With r2SCAN-D4//ωB97X-D3(BJ), we obtain for the gas-phase dissociative electron attachment e⁻ + SiH(NsBu2) → Si(NsBu2)⁻ + H (remark: not checked against measurements; a ground state's spin is unsure) an Eth (thermochemical, 0 K) of 2.72 eV.
Calculations on the dissociation of adsorbed CH3C into adsorbed CH2C and H on the Al/Sc-terminated Al3Sc(111) surface with rev-vdW-DF2 (remark: not checked against measurements) yield a ΔE_rxn (species adsorbed separately) of -0.08 eV.
Calculations on the gas-phase dissociative electron attachment e⁻ + SiH3(OAc) → SiH2(OAc) + H⁻ with ωB97M-V//ωB97X-D3(BJ) (remark: not checked against measurements) yield an Eth (thermochemical, 0 K) of 3.23 eV.
With ωB97M-V/SMD//B3LYP-D4, we obtain for hydrolysis of the Ga–As bond in the GaAs cluster model Ga(OH)2(H2O)-AsH2 by H2O in aqueous solution (no further explicit waters, etchant at 1 mol/L, hydrolysis) (remark: this method missed its lab check; includes the metal's uptake of water; the metal may hold too few waters) an electronic energy of the reactant complex relative to the isolated reactants of -31.1 kJ/mol, an electronic energy of the first transition state relative to the separated reactants (2 H transfers) of 72.5 kJ/mol, an electronic energy of the intermediate relative to the separated reactants (with the bond whole and no new group other than water on the metal) of 5.8 kJ/mol and a relative electronic energy of the product complex (separated reactants set to zero) of -5.1 kJ/mol.
With PBEsol, we obtain for Pca2₁ HfO2 with 3.12% Ba on cation sites, compensated by vacancies on 1.56% of O sites ((001) film at -2% biaxial strain, one quasi-random Hf31BaO63 cell, single domain, axis 1 the long one and 3 along the polarization as counted from fluorite) (remark: not checked against measurements) an elastic constant C44 of 92 GPa, an elastic constant C55 of 95 GPa and an elastic constant C66 of 135 GPa.
Calculations on wurtzite-type Al0.75Sc0.25N doped with beryllium on 4.17% of the cation sites and oxygen on 4.17% of the anion sites (stress-free, one quasi-random Al34Sc12Be2N46O2 cell, single domain) with HSE06 (remark: not checked against measurements) yield an elastic constant C11 of 320 GPa, an elastic constant C12 of 142 GPa, an elastic constant C13 of 127 GPa, an elastic constant C33 of 239 GPa and an elastic constant C44 of 107 GPa.
With PBEsol ΔSCF on r2SCAN+rVV10 geometries, we obtain for a C atom (in C3H9AlNO; bonded to H, O and 2 C) of the adsorbed product of the step N-AlMe(OiPr)* + NH3 → N-Al(NH2)(OiPr)* + CH4 (earlier: AlMe2(OiPr) monomer binds at N-H and loses Me as CH4) on NH2/NH-terminated β-Si3N4(0001) with 6.0 NH2 nm⁻² and 6.0 NH nm⁻² (coverage 0.67 per nm²) (remark: not checked against measurements; the product may have lower forms) an EB(C 1s) − EB(C 1s of C bonded to H, O and 2 C in gaseous AlMe2(OiPr)) of -1.52 eV.
Calculations on SiO adsorbed on Al-terminated Al3Ta(110) with detailed balance with unit sticking on r2SCAN+rVV10//rev-vdW-DF2 (remark: the same calculation in rev-vdW-DF2 missed its lab check on binding energies) yield a common logarithm of the desorption rate coefficient k_des in s⁻¹ at 200 °C of -9.7, a common logarithm of the desorption rate coefficient k_des in s⁻¹ at 300 °C of -5.1 and a common logarithm of the desorption rate coefficient k_des in s⁻¹ at 400 °C of -2.0.
Calculations on the reaction O-[C5H13O2Si]* + HfCp2Me2 → O-Hf(C5H5)2Me* + [C5H13O2Si]Me (HfCp2Me2 = bis(cyclopentadienyl)dimethylhafnium) at a full inhibitor layer of trimethoxy(propyl)silane (bound by Si(nPr)(OMe)3 + H* → SiC5H13O2* + CH4O; 2.8 per nm²), less one molecule per cell, on a-SiO2 with a surface OH coverage of 4.1 per nm² (1.45 nm² cell) with optB88-vdW//r2SCAN+rVV10 (remark: not checked against measurements; one patch of a glass that a learned potential made; the slab has a lower form) yield a reaction energy from the separated reactants to the adsorbed products of -0.65 eV and a reaction energy from the separated reactants to the separated products of -0.41 eV.
With r²SCAN, we obtain for ordered Mg0.5Zn0.5Ag in Fm-3m, no. 225 (remark: not checked against measurements) a (ħω_p)² of 79.8 eV².
Calculations on wurtzite Al0.75Sc0.25N with 8.33% B on the cation sublattice ((0001) film at -3% biaxial strain, one quasi-random Al32Sc12B4N48 cell, uniform polarization reversal through the layered hexagonal structure) with PBEsol (remark: the same calculation in r2SCAN+rVV10 missed its lab check; real films switch at far lower fields) yield a theoretical intrinsic coercivity from the steepest slope of the polarization-reversal path, forward of 30.2 MV/cm and an intrinsic Ec from the steepest slope of the path (backward) of 31.1 MV/cm.
With r2SCAN+rVV10//rev-vdW-DF2, we obtain for the reaction Rh(cyclo[CH2CH2CHCHCH2CHCHCH])(EtCp)* → Rh(EtCp)* + cyclo[CH2CH2CHCHCH2CHCHCH]* on Rh(111) (remark: this method puts whole depositions too far uphill; the slab's lower magnetic state isn't used) a ΔE_rxn (species adsorbed separately) of -0.23 eV.
Calculations on the reaction HfI4 → HfI4* (between the inhibitors) at a full inhibitor layer of ethanol (bound by EtOH → C2H5O* + ½ H2; 5.7 per nm²), less one molecule per cell, on Ru (0001), bare (1.57 nm² cell) with optB88-vdW//r2SCAN+rVV10 (remark: not checked against measurements; the inhibitors move aside, over an unknown barrier) yield a reaction energy from the separated reactants to the adsorbed products of -2.92 eV.
Calculations on the reaction H2(g) + Cl* → H* + HCl(g) (exchange with a surface group; the two bonds swap partners) at a surface Si atom on Cl-covered Si(111) (1.15 nm² cell) with r2SCAN+rVV10 yield a R(H-Si) in the transition-state geometry, new bond of 1.66 Å, a R(H-Cl) in the transition-state geometry, new bond of 1.57 Å, a d(H–H) at the TS (bond cleaved) of 0.98 Å, a R(Si-Cl) in the transition-state geometry, bond broken of 2.59 Å and a νi(TS), lower bound of 864 cm⁻¹.
Calculations on gaseous ReH4⁻ (quintet, anion of: rhenium tetrahydride) with B2GP-PLYP-D3(BJ)//ωB97X-D3(BJ) yield a triplet–quintet electronic energy gap, E(triplet) − E(quintet) of 0.06 eV and a relative electronic energy of the singlet (quintet = 0) of 0.08 eV.
Calculations on chromium at the silicon position in zinc-blende Si0.5Ge0.5 in F-43m, no. 216 (an ordered alloy, in its lowest form at each charge) with DD-r2SCAN (remark: not checked against measurements) yield a relaxation volume ΔV_rel of the 0 charge state of 4.7 Å³, a formation energy sensitivity to equibiaxial tensile strain in the (001) plane for the defect with charge 0, ∂E_form/∂ε of -33 meV/% and a slope of defect formation energy vs. axial tensile strain, uniaxial stress in the [110] direction, q = 0 of -16 meV/%.